Compound  Space group  Case  Method  Remark  Result
Cd₂Ge₂AsP₃  C2  +1% [100] uniaxial strain  PBEsol  -  strain energy per atom 0.538 meV/atom; uniaxial stress σ (positive in tension) 0.760 GPa
GdSiO  C2/m  -1% [11-20] uniaxial strain  HSE06  -  computed bandgap energy 1.09 eV
silver aluminium diselenide  P-4m2  (001) biaxial strain, ε = +0.75%  r²SCAN  without LO-TO splitting  maximum zone-center phonon frequency (no LO-TO splitting) 390 cm^-1
Al₂BP₃  P3m1  at a pressure of 1.5 GPa  HSE06  -  computed Eg^dir 2.171 eV
HfZrRuN₃  P3m1  -  PET-OMat-S (machine-learned potential)  -  C44 162.9 GPa; VRH Poisson's ratio 0.278; isotropic aggregate VP 6.479 km/s; shear sound speed (polycrystalline) 3.595 km/s; ΘD (elastic) 534.8 K
TaWAl₂  Pm  -  r²SCAN  -  VRH Poisson's ratio 0.299; isotropic aggregate VP 5.212 km/s; shear sound speed (polycrystalline) 2.791 km/s; ΘD (elastic) 369.5 K
GaAl₂B₂Sb₅  R3m  -1% [0001] uniaxial strain  r²SCAN  -  lowest zone-center optical phonon frequency (negative if imaginary) 39.42 cm^-1
HfPt6Si4  P-6m2  -  r²SCAN  -  computed bandgap energy 0.00 eV
TaMo₆  R-3m  (0001) biaxial strain, ε = +2%  LDA  -  near-Fermi-level density of states (DOS, window half-width ≈ 0.2 eV) 0.527 states/eV per atom; strain energy per atom 16.52 meV/atom; mean in-plane stress σ∥ (positive = tensile) 8.354 GPa
LaZnSi  I-4m2  -  vdW-DF2  -  near-Fermi-level density of states (DOS, window half-width ≈ 0.2 eV) 0.623 states/eV per atom
Ir4Cu3  R3  at 10 GPa  HSE06  -  lowest zone-center optical phonon frequency (negative if imaginary) 110.2 cm^-1
MgLaNi₂Zn₂  P-3m1  -  r²SCAN  without LO-TO splitting  maximum zone-center phonon frequency (no LO-TO splitting) 275 cm^-1